ScY3O (R-3m), oxygen-site nitrogen (N_O), 1 in 7 by DFT-r2SCAN -> density of states within about 0.4 eV of the Fermi energy 1.176 states/eV per atom
SrH4N2 (I41/amd), (110) facet, 5.8 Å film by DFT-PBEsol -> surface energy per unit area 0.4 J/m^2
SnIn4Se8 (R3m), selenium-site iodine (I_Se) (next to 3 In), 1 in 16 by DFT-r2SCAN -> computed ε(lowest unoccupied) − ε(highest occupied) 0.000 eV
VMgGe (P4/nmm), (100) facet, 5.7 Å film by DFT-PBEsol -> computed bandgap energy 0.0 eV
GaInPSb (P3m1), antimony-site tellurium (Te_Sb), 1 in 9 by DFT-PBEsol (remark: doubtful) -> substitutional energy 0.0 eV
BaAg4As2 (P42/mnm), (001) surface, 6.4 Å film by HISS -> computed bandgap energy 0.0 eV
PbGe2F6 (C2/m) by DFT-r2SCAN -> V/N 17 A^3/atom
PbGeAs4Te8 (Cm) by DFT-HSE06 (remark: doubtful: it includes the strain energy of another functional's geometry) -> formation energy referenced to the R3m phases of GeAs2Te4 and PbAs2Te4 -5.494 meV atom⁻¹